rev-vdW-DF2 run on bare (001)-oriented monoclinic HfO2 surface, ordered monolayer of the carboxylic acid C7H6O2 (R-COOH → RCOO* + H*, R = phenyl, H* on a surface anion), coverage 2.53 molecules nm⁻², 2 per surface cell (remark: this kind of calculation missed its lab check; includes a rearrangement of the surface) finished: film thickness from the topmost atom of the uncoated substrate to the topmost atom of the monolayer, ignoring hydrogen = 5.0 Å
HSE06 + Boltzmann transport with a constant relaxation time run on BaAu2Sn2 (P4/nmm), at the r2SCAN equilibrium geometry (remark: the same calculation in r2SCAN missed its lab check on Hall coefficients for a constant mean free path; so anisotropic that a polycrystal's value can lie far from the mean) finished: ordinary RH at 295 K (H ∥ a, low-field limit, negative if electron-like) = 5.73 ×10⁻¹⁰ m³/C, ordinary Hall coefficient R0 in the low-field limit (T = 295 K, H ∥ c, negative for electrons) = -1.41 ×10⁻¹⁰ m³/C, direction-averaged initial slope dρ_H/dB of the ordinary Hall resistivity at 295 K (negative if electron-like) = 3.35 ×10⁻¹⁰ m³/C
ωB97M-V//r²SCAN+rVV10 run on tBuCOOH adsorbed on amorphous Si2N2O with 1.7 NH2, 3.4 OH and 3.4 NH per nm², undissociated, 0.85 molecules/nm² (remark: not checked against measurements; one small patch, and a learned potential made the glass; the surface is metastable, as it has a lower form) finished: E_ads (negative for stable adsorption) = -1.10 eV
r²SCAN+rVV10 run on HCl adsorbed on clean Si(100)-p(2×2) with tilted dimers, 5.1 molecules nm⁻², periodic surface cell, 1.18 nm² in area (remark: a rebuilt layer, which a real surface needn't reach) finished: number of cleaved back bonds in the supercell = 2
harmonic transition-state theory on r²SCAN+rVV10//rev-vdW-DF2 run on reaction Ru(dmbd)(CO)3* → Ru(CH3C(CH)C(CH2)CH3)(CO)3* + H* on Ru(0001) precovered with 7.5 O per nm², 1.59 nm² cell, dmbd: 2,3-dimethylbutadiene (remark: the same calculation in rev-vdW-DF2 missed its lab check on clean surfaces' barriers; may be too fast, as any rise to the separated fragments isn't counted) finished: base-10 logarithm of the reaction probability per incident gas molecule at 300 °C, if not blocked by the layer = 0.0
HSE06 on r²SCAN geometries run on amorphous GaZnO_x (Ga/Zn = 1/5), Zn atom (bonded to 4 O; 3.53 Å from the defect) at an O vacancy holding one H (charge +1; as H on metal; the missing O was bonded to 4 Zn; nearest metals Zn at 1.8 Å, Zn at 1.9 Å, Zn at 1.9 Å, Zn at 2.7 Å and Ga at 3.8 Å) (remark: such values missed their lab check; a learned potential made the glass) finished: QCC C_Q for Zn-67 = -16.7 MHz
rev-vdW-DF2 run on pristine (111) facet of Cu, ordered monolayer of the phosphonic acid C2H7O3P (R-PO(OH)2 → RPO3H* + ½ H2, R = ethyl), coverage 5.21 molecules nm⁻², 2 per surface cell finished: mean number of adsorbate–substrate bonds = 3 per molecule, mean d(O_mol–Cu_surf) = 2.15 Å
HSE06 on r²SCAN+rVV10 geometries run on Pca2_1 Hf0.5Zr0.5O2 (011) slab in vacuum (8 cation layers), polar axis ∥ c, alternating Hf/Zr planes, relaxed in-plane cell, as-cut areas, clean, +/− faces from as-cut P (remark: not checked against measurements) finished: parent bulk phase energy with the monoclinic (P21/c) bulk set to zero = 66.5 meV per cation
r²SCAN+rVV10 run on Cr adatom on a free-standing 1H-MoTe2 monolayer with a V_Te2 column vacancy (top and bottom Te of the same column missing), activated state for permeation through the membrane finished: E_def of the sheet = 2.17 eV
RPBE//rev-vdW-DF2 run on the reaction CH2C(CH)N* → CHC(CH)N* + H* on Si-terminated CoSi2(111) (remark: not checked against measurements) finished: ΔE of reaction with adsorbates at infinite separation = 0.63 eV
r²SCAN+rVV10 run on freestanding (0001)-oriented film of wurtzite GaN (P63mc, 4 cation layers thick), 2×2 supercell, 3 OH⁻ adsorbed on the positive surface and as many H⁺ on the negative surface per 35 Å² cell (remark: not checked against measurements) finished: d_1,2 (cation layers numbered from the P+ surface) = 2.812 Å, d_2,3 (cation layers numbered from the P+ surface) = 2.586 Å, d_3,4 (cation layers numbered from the P+ surface) = 2.599 Å
PBEsol run on Ru adatom on the Al/Ru-terminated (110) surface of CsCl-type RuAl, ideal bulk termination (remark: the same calculation in r2SCAN missed its lab check on pure metals' adatoms; its lowest form is Ru on Al's site plus Al adatom; uses lower magnetic states in which it wasn't relaxed) finished: Em (∥ [001]) = 1.37 eV, Ea of diffusion ∥ [001], formation energy included, stoichiometric crystal at 300 °C = 2.61 eV, migration energy in the [001] direction referenced to the lowest metastable state on the path = 0.98 eV, energy barrier to migration at right angles to [001] = 1.37 eV, diffusion activation energy Q = E_f + Em across [001], stoichiometric crystal at 300 °C = 2.61 eV, migration energy perpendicular to [001] referenced to the lowest metastable state on the path = 0.98 eV
ωB97M-V//ωB97X-D3(BJ) run on gas-phase dissociative electron attachment e⁻ + SiMe2(OSiMe3)2 → (CH3)3SiOSi(CH3)OSi(CH3)3⁻ + CH3, parent molecule: octamethyltrisiloxane (remark: not checked against measurements) finished: 0 K thermochemical threshold energy = 2.80 eV
LDA run on P21/c ZrO2, 0% biaxial strain relative to the polar phase's (111) plane, lowest-energy orientation for this phase (remark: not checked against measurements; the monoclinic phase is strongly distorted) finished: total energy relative to the ferroelectric orthorhombic (Pca2_1) film = 58.0 meV per formula unit
RPBE//rev-vdW-DF2 run on the reaction CH3OH* + F* → CH3O* + HF* on Mo(110) precovered with 10.7 F per nm², 1.12 nm² cell (remark: the layer has a lower arrangement that the search missed; the top lies below the separated reactants or products) finished: transition-state destabilisation relative to the clean surface, both energies referenced to the gas (positive = less stable) = -0.05 eV
scalar-relativistic r²SCAN run on an isolated pair of neutral Ne and Ge atoms, lowest electronic state found, the interaction energy over the bare nuclei's repulsion (remark: not checked against measurements) finished: screening function at an interatomic distance of 0.45 Å = 0.0855, screening function at an interatomic distance of 0.5 Å = 0.0699, screening function at an interatomic distance of 0.6 Å = 0.0485, screening function at an interatomic distance of 0.7 Å = 0.0348, screening function at an interatomic distance of 0.8 Å = 0.0239, screening function at an interatomic distance of 0.9 Å = 0.0160
r2SCAN run on SiC (F-43m), 60° perfect dislocation, Burgers vector 1/2⟨110⟩, line along ⟨110⟩, glide plane (111), core structure: Si core: glide set, with a 5/7 ring and its core atoms paired along the line; C core: glide set, with a 5/7 ring and a single period, dipole array with cores 15 Å apart (remark: not checked against measurements) finished: dislocation core energy per unit length (core radius rc = b), average of the C and Si cores = 0.916 eV/Å, average dislocation energy per unit length for the carbon and silicon cores, core and elastic terms included = 2.444 eV/Å, elastic energy prefactor Kb²/(4π) of the dislocation line = 1.076 eV/Å, average excess volume per unit length of the C-core and Si-core dislocations = 1.8 Å³/Å
transition-state theory on r²SCAN+rVV10 run on amorphous Al2O3 with 7.2 OH per nm², reaction Mo(C6H6)2 → Mo(C6H6)* + C6H6 at a full inhibitor layer of bis(dimethylamino)dimethylsilane (bound by SiMe2(NMe2)2 + H* → SiC4H12N* + C2H7N; 1.8 per nm²), less one molecule per cell,, 1.11 nm² cell, gas at 10 Pa (remark: not checked against measurements; a structure isn't fully relaxed; from a constrained structure, not a true saddle; one patch of a glass that a learned potential made; the slab has a lower form; the true top may be higher; with estimated vibrations) finished: log₁₀ of the net reaction rate per surface site (s⁻¹) at 150 °C, side reactions ignored = -17.3, log₁₀ of the net reaction rate per surface site (s⁻¹) at 250 °C, side reactions ignored = -13.3, log₁₀ of the net reaction rate per surface site (s⁻¹) at 350 °C, side reactions ignored = -10.7
scalar-relativistic r²SCAN run on an isolated pair of neutral Ca and Pb atoms, lowest electronic state found, positive if the Pb end is positive finished: dipole moment at a separation of 1.3 Å = -7.59 D, dipole moment at a separation of 1.4 Å = -7.79 D, dipole moment at a separation of 1.5 Å = -7.83 D, dipole moment at a separation of 1.6 Å = -7.83 D, dipole moment at a separation of 1.8 Å = -7.90 D, dipole moment at a separation of 2 Å = -3.17 D
RPBE on rescaled rev-vdW-DF2 geometries run on Sc-substituted C54-TiSi2(111) (Si-terminated, one Si → Sc, site depth 0.6 Å), lattice parameters a < b < c (remark: the same calculation in rev-vdW-DF2 missed its lab check on pure metals; the clean surface is partly reconstructed; metastable, as a structure with a displaced host atom lies over 1 eV lower) finished: substitution energy E_sub (Sc on the Si site, elemental solid reference states) = 0.66 eV, energy of segregation from the corresponding site 4.4 Å deep to this site (negative if favorable) = -0.35 eV
PBEsol run on Zn-Ti co-doped wurtzite AlN with 8.33% Zn and 8.33% Ti on the cation sites, cell relaxed to zero stress, single Al40Zn4Ti4N48 SQS, all units switched together via the layered hexagonal phase (remark: not checked against measurements) finished: energy barrier to polarisation reversal, ΔEb = 147.1 meV per formula unit, relative energy of the reversed state (initial state = 0, dopants not redistributed) = 3.1 meV per formula unit, Ps along c (ΔP/2) = 129.5 μC/cm²
optB88-vdW//rev-vdW-DF2 run on SiCH2CHCH2 adsorbed on δ-Ni2Si(100) (b < a < c setting) with Ni termination (remark: the same calculation in rev-vdW-DF2 missed its lab check) finished: ΔEf (vs. CH4(g), SiH4(g), H2(g)) = 1.31 eV
r²SCAN with HSE06 band edges run on rutile TiO2, B interstitial defect, under the most favourable growth conditions for the dopant, Δμ_B = -0.83 eV relative to the elemental phase (remark: a lower state may be missing; not checked against measurements) finished: defect formation energy at the valence band maximum (q = +3) = -8.86 eV, E_form (EF at midgap) = -3.79 eV
HSE06 (partly with r²SCAN force constants) + T-matrix and Boltzmann transport run on MgO, B dopant on a Mg site, 1E20 defects/cm3 of charge -1, B relaxes away from the ideal site, phonon scattering by carriers not included (remark: the same calculation in r2SCAN missed its lab check on dopants that give free carriers) finished: average inverse relaxation time for phonon-defect scattering at 2 THz (mass term only) = 0.027 ns⁻¹, average inverse relaxation time for phonon-defect scattering at 3 THz (mass term only) = 0.14 ns⁻¹, average inverse relaxation time for phonon-defect scattering at 4 THz (mass term only) = 0.43 ns⁻¹, average inverse relaxation time for phonon-defect scattering at 6 THz (mass term only) = 2.2 ns⁻¹, average inverse relaxation time for phonon-defect scattering at 8 THz (mass term only) = 9.2 ns⁻¹, average inverse relaxation time for phonon-defect scattering at 12 THz (mass term only) = 15 ns⁻¹
r²SCAN with spin–orbit coupling run on CsCl-type TiRh (remark: not checked against measurements; the phonons aren't converged; the lattice has imaginary phonons at 295 K in one or more functionals) finished: ρ₀λ figure of merit in the constant-mean-free-path approximation = 5.50 ×10⁻¹⁶ Ω m²
HSE06-D3(BJ)//r²SCAN+rVV10 run on AlN(0001), with NH2 on three in four of the top Al atoms and NH3 on the rest, pyridine adsorbed, 1.00 nm² cell (remark: not checked against measurements; the polar slab has an unscreened field) finished: molecular ΔE_ads (negative for binding) = -0.52 eV
scalar-relativistic LDA run on Na–Pb pair (neutral atoms, isolated), energies in the center-of-mass system, classical scattering by the repulsive branch of the lowest state identified (remark: not checked against measurements) finished: momentum-transport cross section for collisions at 100 eV = 3.93 Å², momentum-transport cross section for collisions at 300 eV = 2.38 Å², momentum-transport cross section for collisions at 1000 eV = 1.21 Å², momentum-transport cross section for collisions at 3000 eV = 0.604 Å²
HSE06 run on hexagonal La2O3 (P-3m1), Mo on La's site finished: E_ZPL (electron capture, initial charge +3) = 2.93 eV, reorganization energy for electron capture by the q = +3 defect = 1.14 eV, average phonon energy for electron capture in charge state +3 = 78 meV, lower-bound Huang-Rhys factor for capture of an electron by the defect with charge +3 = 14.5, classical ΔEb for nonradiative electron capture at charge +3 = 0.70 eV, PL peak position for radiative electron capture by the +3 charge state = 1.79 eV
ωB97X-D3(BJ) run on gaseous SiF3CH2CH3 finished: total dipole moment = 2.55 D
r2SCAN run on polar orthorhombic (Pca21) ZrO2 with Ba on 3.12% of the cation sites and compensating vacancies on 1.56% of the O sites, uniform switching with polar-spacer interchange, (111) film, ε_biax = +3%, one quasirandom Zr31BaO63 cell (remark: not checked against measurements) finished: energy barrier to polarisation reversal, ΔEb = 21.0 meV per formula unit, relative energy of the reversed state (initial state = 0, dopants not redistributed) = 12.1 meV per formula unit, Ps along c (ΔP/2) = 35.9 μC/cm²
rev-vdW-DF2//r²SCAN+rVV10 run on amorphous Si3N4 surface terminated with 4.3 NH2 and 4.3 NH per nm², etch step (*N)3Si(NH2) + HF(g) + H2O(g) → (*N)3SiF + H2O(g) + NH3(g) (HF replacing NH2, with H2O as the proton's relay), reacting Si initially has N nearest neighbors at 1.73, 1.73, 1.79 and 1.79 Å and loses its bond to the one at 1.73 Å, 1.16 nm² cell (remark: not checked against measurements; its edge-sharing tetrahedra may be unusually reactive; one patch of a glass that a learned potential made; one site of one small amorphous model; the surface is metastable, as it has a lower form) finished: reaction energy ΔEr (free reactants → free products) = -1.00 eV, reaction energy from separated reactants to adsorbed products = -1.95 eV, energy required to desorb both gaseous products = 0.95 eV
HSE06 run on InGaZnO4 (P2/m), F interstitial defect neighboring a F dopant on an O site, Ga and Zn ordered in rows, charge +1, spin 1/2, on the O site with 2 Ga and 2 Zn at a mean 1.99 Å, about C1 symmetry, nucleus: In with 6 O at 2.16 to 2.23 Å, 5.15 Å from the atom with the most spin finished: CQ(¹¹⁵In) = 188 MHz, η = 0.52, net spin within the atom's Voronoi cell = -0.001 electrons, integrated p spin density inside the atomic PAW sphere = -0.001 electrons